monoclinic LiCuCO3 (space group P2_1/c), O interstitial (O_i)
functional: r2SCAN with HSE06 band edges
remark: further charges may be stable
PL FWHM (300 K, hole capture, initial charge -2): 0.49 eV

ZnInGeAs3 (space group Cm), In on Zn's site, in the growth that favours it most
functional: r2SCAN+rVV10 with HSE06 band edges
remark: further charges may be stable
formation energy (EF = Eg/2): 0.07 eV